Calculated properties

crystal; system; functional; remark; electron affinity (from the bulk band edge, mean of both faces) [eV]
vacuum-separated HfO2 (011) slab containing 8 cation layers and constructed from the monoclinic structure (space group P21/c); 5 H2O adsorbed on each surface per 37 Å² cell; one-shot HSE06 on r²SCAN+rVV10 orbitals and geometries; "not checked against measurements; some molecules are loosely bound and turn easily; sensitive to the arrangement of H; the k-mesh can miss a band edge"; 0.76